Calculated properties

## K2HgCl2F2 in I4/mmm, #139
DFT-r2SCAN results
hole effective mass in the heaviest direction: 38.48 m_0
vertical energy spacing from the valence band edge to the next band below: 0.20 eV
minimum energy separation to the next conduction band for states near the CBM: 3.81 eV
minimum splitting between the top two valence bands near the VBM: 0.20 eV

## InSnF7 in P2_1, #4
r2SCAN+rVV10 results
remark: or more
hole effective mass in the heaviest direction: 50 m_0

## Pb3Cu2Si2S8 in C2, #5
r2SCAN+rVV10 results
hole effective mass in the heaviest direction: 20.57 m_0
vertical energy spacing from the valence band edge to the next band below: 0.22 eV
minimum energy separation to the next conduction band for states near the CBM: 0.33 eV
minimum splitting between the top two valence bands near the VBM: 0.10 eV
splitting between the spin-up and spin-down conduction band minima: 0.00 eV
splitting between the spin-up and spin-down valence band maxima: 0.00 eV

## Cs2GeCl6 in Fm-3m
r2SCAN+rVV10 results
hole effective mass in the heaviest direction: 2.72 m_0
vertical energy spacing from the valence band edge to the next band below: 0.00 eV
minimum energy separation to the next conduction band for states near the CBM: 4.26 eV
minimum splitting between the top two valence bands near the VBM: 0.00 eV

## Pb2ZnTeO6 in Fm-3m
r2SCAN+rVV10 results
hole effective mass in the heaviest direction: 1.27 m_0
vertical energy spacing from the valence band edge to the next band below: 0.03 eV
minimum energy separation to the next conduction band for states near the CBM: 4.99 eV
minimum splitting between the top two valence bands near the VBM: 0.00 eV

## ZnThTeO6 in P312, #149
r2SCAN+rVV10 results
hole effective mass in the heaviest direction: 4.22 m_0
vertical energy spacing from the valence band edge to the next band below: 0.11 eV
minimum energy separation to the next conduction band for states near the CBM: 1.86 eV
minimum splitting between the top two valence bands near the VBM: 0.00 eV

## SrSnO3 in Imma, #74
r2SCAN+rVV10 results
hole effective mass in the heaviest direction: 3.25 m_0
vertical energy spacing from the valence band edge to the next band below: 0.53 eV
minimum energy separation to the next conduction band for states near the CBM: 3.67 eV
minimum splitting between the top two valence bands near the VBM: 0.15 eV